Simulation summary

- Cr5Ga3 (space group I4/mcm): PBEsol density 7.70 g/cm³, states at Fermi level 0.39 per eV per atom
- Cs2RbInCl6 (space group R3): r2SCAN+rVV10 density 3.22 g/cm³, energy above competing phases 51 meV/atom, cohesive energy 3.30 eV/atom
- LaCuS2 (space group P21/c): r²SCAN density 5.33 g/cm³, cohesive energy 5.13 eV/atom; vs measured: density = 5.29 g/cm³ (monoclinic, single crystal, directly measured density)
- Mn2FeO3 (space group C2/c): r2SCAN+U density 5.52 g/cm³, energy above competing phases 16 meV/atom